Measurements on unstrained InSe (phase not stated) find a band gap of 1.23 eV (single crystal, 298 K, indirect).
Q: What does TASK give for monoclinic InSe (shear strain of +3.38% between the [010] and [100] directions)?
A: The calculated bandgap energy is 1.82 eV.

Q: What does SevenNet-l3i5 (machine-learned potential) give for intermetallic CrRu2In [R-3m] (remark: not the ground state)?
A: The formation energy from the elements is 0.01 eV per atom.

Task: estimate the revPBE0 result for Pb4CdS5 (lead cadmium sulfide) [R-3m].
Answer: calculated lowest direct band-gap energy E_dir 1.768 eV, G_VRH 20.76 GPa, Hill Young's modulus E_H 55.67 GPa, C11 82.18 GPa, C12 49.95 GPa and C13 42.85 GPa

Task: estimate the r2SCAN+D3(BJ) result for Ti2Sn3S7Se3 [P3m1] (+1.5% uniaxial strain along [11-20]) (remark: without LO-TO splitting).
Answer: highest Γ-point phonon frequency 368 cm⁻¹

Task: estimate the GGA-PBEsol result for LaIrC2 (lanthanum iridium carbide) [Cmcm].
Answer: bulk elastic modulus 183 GPa

Q: What does HSE give for BaAuZn2Si [I4mm]?
A: The lowest q = 0 optical phonon frequency ν_opt (minus sign if imaginary) is 85.04 cm⁻¹.

Task: estimate the vdW-DF3-opt1 result for W2Ti2Ge3Si5 [P4mm].
Answer: formation energy from the elements -0.27 eV per atom

Task: estimate the DFT-LDA result for In3V2NiSe6 [P-62m] (remark: doubtful: the cell and its end members may not have kept one structure).
Answer: InVSe2–InNiSe2 mixing energy (P-6m2 endmembers as reference) 75.17 meV atom⁻¹